Calculated properties

compound  method  result
I4/m Ba2CaWO6(101) on P63/mmc LiO(0001)  r2SCAN+rVV10 with HSE06 band edges  valence offset (film less substrate) -0.124 eV; conduction offset (film less substrate) -0.241 eV
NiGa–AlAs(001) interface  DFT (r2SCAN)  interface energy 1.05 J/m²